CaCrMoO6 [Cm] by mBEEF (remark: doubtful: it includes the strain energy of another functional's geometry) => mixing enthalpy with respect to C2/m CaCr2O6 and C2/m CaMo2O6 -38.18 meV/atom